Simulation summary

## trigonal Li3Bi2ScS6 (P-3m1)
DFT-r2SCAN results
calculated band gap: 1.67 eV

## PbP2O6 (P21/c)
r2SCAN, of the electrons alone, at long wavelengths results
refractive index: 1.736
birefringence: 0.023
lab value: PbP2O6 (amorphous): refractive index 1.772 (at 546.1 nm)

## monoclinic CaMg3GeN4 (Cm)
DFT-HSE06 results
volume: 12.7 Å³/atom

## orthorhombic BiPtI (Cmcm)
r2SCAN+rVV10 results
formation energy: -0.14 eV/atom

## cubic Hf2PdCu (Fm-3m)
DFT-PBE results
density: 12.26 g/cm³
energy above competing phases: 87 meV/atom
cohesive energy: 5.35 eV/atom
states at Fermi level: 1.06 per eV per atom

## Na3VSeS3 (Cc)
r2SCAN+rVV10 results
calculated band gap: 1.17 eV

## trigonal SiAsH (P3m1)
DFT-HSE06 results
calculated band gap: 2.77 eV

## tetragonal La3ZrSb2 (P-4m2)
DFT-r2SCAN results
magnetic moment: 0.14 μB/atom

## sinhalite (MgAlBO4)
DFT-HSE06 results
calculated band gap: 8.34 eV

## cubic Laves phase SrPd2, wavelength: 633, thickness: 10
DFT-PBEsol results
yellowness b*: 13
chroma C*: 13
share of sunlight that a flat surface absorbs: 44 %
transmittance of daylight through a film 10 nm thick: 29 %
width of the hyperbolic range of photon energy: 0.00 eV
contrast of the reflectance between polarisations at 633 nm: 0 points

## B2 ZrRu (Pm-3m)
DFT-PBEsol results
phonon-limited resistivity at 300 K along the best direction: 6.26 μΩ cm
ratio of the highest to the lowest resistivity by direction: 1.00
phonon-limited resistivity at 77 K by Ziman's formula: 0.78 μΩ cm
rise of the phonon-limited resistivity with temperature at 300 K: 0.37 % per K
Drude lifetime of the electrons at 300 K: 32.0 fs
plasma energy in PBEsol: 4.94 eV

## monoclinic NaNbOF4 (Cc)
r2SCAN+rVV10 results
density: 3.36 g/cm³
energy above competing phases: -4 meV/atom
cohesive energy: 5.31 eV/atom

## monoclinic BaSbS3 (P21/c), gap: G0W0, wavelength: 589, thickness: 500
r2SCAN with independent particles and G0W0's gap, where absorption reaches 1 per μm results
remark: by direct transitions alone, 0.07 eV above the indirect gap
photon energy at which absorption reaches 1 per μm: 3.40 eV

## orthorhombic indium(I) chloride (Cmcm)
r2SCAN+rVV10 results
electron effective mass: 0.38 m_e

## rhombohedral Li2MgGa2 (R-3m)
DFT-PBEsol results
formation energy: -0.22 eV/atom

## Bi2Si2O7 (C2/m)
DFT-HSE06 results
formation energy: -2.10 eV/atom

## tetragonal germanium dichloride (P41212)
DFT-r2SCAN results
electron mass in the lightest direction: 0.51 mₑ
electron mass in the heaviest direction: 2.02 mₑ
density-of-states mass of the electrons: 1.43 mₑ
electrons' distance to the next band at their edge: 0.00 eV
electrons' least distance to the next band, among the states near their edge: 0.00 eV
hole mass in the lightest direction: 0.39 mₑ

## CsNaHfO3 (I4mm)
DFT-r2SCAN results
magnetic moment: 0.00 μB/atom

## cubic La3Sb (Pm-3m)
PBEsol with the coupling to phonons results
Sommerfeld coefficient γ: 19.72 mJ/(mol K²)

## Ca2H2Br (P-3m1)
linear response in r2SCAN results
electron-phonon coupling λ in r2SCAN: 0.36

## Sr3O2(O2) (Imm2)
DD-r2SCANH with spin-orbit coupling results
calculated band gap: 6.68 eV

## hexagonal Li6BaCu3 (P6/mmm)
DFT-r2SCAN results
magnetic moment: 0.00 μB/atom

## monoclinic cesium dibromochloride (P2/m), gap: HSE06, wavelength: 589, thickness: 500
r2SCAN+rVV10 with independent particles and HSE06's gap results
spread of the onset of absorption between polarisations: 3.83 eV
absorption coefficient at 589 nm: 0.00 per μm
limiting solar efficiency of a film 500 nm thick: 2.1 %
electronic permittivity by independent particles: 4.20
Abbe number: 6.6

## orthorhombic Cu6P2S (Immm)
PBEsol, Reuss's bound at 300 K results
Reuss bulk modulus at 300 K by PBEsol: 114.4 GPa